| crystal | symmetry | functional | E above hull [meV atom⁻¹] | ρ [g/cm^3] |
|---|---|---|---|---|
| CuMnF6 | R-3 | r²SCAN+U | 0.0 | 4.19 |